First-principles data

Compound; Space group; Method; Result
C₆H₁₂N₂S₂; P2₁/c; r2SCAN+rVV10; "d_NN(H–N) 1.02 Å; d_NN(C–H) 1.09 Å; d_NN(C–S) 1.82 Å"
olivine-type MgCoSiO₄; -; r2SCAN+U; bulk modulus 141 GPa
Sc₂WRuC₃; Cm; r2SCAN; bulk modulus 182 GPa
GaNb₂Te₄; C2/m; r2SCAN+rVV10; "Bader partial charge averaged over Ga sites 0.47 e; Bader partial charge averaged over Nb sites 1.05 e; Bader partial charge averaged over Te sites -0.64 e"
ZnRu₂O₆; P321; r2SCAN; "worst-axis ρ_0λ 217 ×10⁻¹⁶ Ω m²; spin polarization of the current 1 %"
TiPd2Zn; Fm-3m; r2SCAN; "Ti 3d PDOS at E_F (states/eV/Ti atom) 1.40; Pd 4d PDOS at E_F (states/eV/Pd atom) 0.30; Zn 3d PDOS at E_F (states/eV/Zn atom) 0.007"
Sc₄AlN₂S; P-6m2; r2SCAN; "Bader partial charge averaged over Sc sites 1.66 e; Bader partial charge averaged over Al sites -1.23 e; Bader partial charge averaged over N sites -1.99 e; Bader partial charge averaged over S sites -1.41 e"
ThAu; Cmcm; r2SCAN; "unscreened plasma frequency 3.90 eV; root mean square (RMS) electron velocity on the Fermi surface 4.37 ×10⁵ m/s; interconnect figure of merit ρλ 15.9 ×10⁻¹⁶ Ω m²; minimum plasma energy ħω_p 3.13 eV; largest principal plasma frequency 4.36 eV; ρ × λ (best axis) 13.3 ×10⁻¹⁶ Ω m²"
C₃₆H₃₈; P-1; HSE06; calculated E_g 3.4 eV
ZnSnBr₄; C2/c; r2SCAN+rVV10; E_form -0.9 eV per atom
Ti₂Mo₃Si₃; Ibam; r2SCAN; g(E_F) 0.55 per eV per atom
Sr₃CoRuO₆; C2/c; r2SCAN+U; "hole eff. mass (b direction) 9.1 m₀; hole effective mass at 2 degrees from the direction perpendicular to the bc plane 10 m₀"